First-principles data

compound & space group & theory & net spin moment [μ_B/atom] \\
\hline
AgGaS$_4$Zn$_2$ & I$\bar{4}$2m, No. 121 & DFT-HSE06 & 0.00 \\
PdAu4In2 & Cmmm & DFT-r2SCAN & 0.00 \\
ScTe$_3$ & P2$_1$/m, No. 11 & r²SCAN+rVV10 & 0.00 \\
TaTi & P2$_1$/m, No. 11 & DFT-r2SCAN & 0.02 \\